P4mm BaTiO3(001) slab between two RuO2-terminated SrRuO3(001) electrodes held at the same potential, 17 cation planes thick, ending in BaO, cubic perovskite SrRuO3 strained to fit the film, abrupt single-domain model, with La in place of all the outermost cations at its top interface, polarized away from the top interface, reached by spontaneous reversal from the opposite polarity
functional: r2SCAN+rVV10
remark: not checked against measurements
out-of-plane strain in the film's middle (relative to the bulk at the same in-plane lattice): -0.2 %
mean out-of-plane polar cation-anion offset in the bulk: 0.14 Å

short-circuited capacitor of tetragonal P4mm BaTiO3(001) with TiC(001) electrodes, 16 cation planes thick, ending in TiO2 below and BaO above, rock-salt TiC strained to fit the film, abrupt single-domain model, polarized away from the top interface
functional: r2SCAN+rVV10
remark: not checked against measurements; the electrode is strained by up to 8.2%
out-of-plane strain in the film's middle (relative to the bulk at the same in-plane lattice): -0.1 %

short-circuited capacitor of tetragonal P4mm BaTiO3(001) with TiN(001) electrodes, 17 cation planes thick, ending in TiO2, rock-salt TiN strained to fit the film, abrupt single-domain model
functional: r2SCAN+rVV10
remark: not checked against measurements; the electrode is strained by up to 6.1%
out-of-plane strain in the film's middle (relative to the bulk at the same in-plane lattice): -0.6 %

short-circuited Pd(001)/KNbO3(001)/Pd(001) capacitor with a tetragonal P4mm film, 17 cation planes thick, ending in NbO2, fcc Pd strained to fit the film, abrupt single-domain model
functional: r2SCAN+rVV10
remark: not checked against measurements
out-of-plane strain in the film's middle (relative to the bulk at the same in-plane lattice): -0.6 %
mean out-of-plane polar cation-anion offset in the bulk: 0.14 Å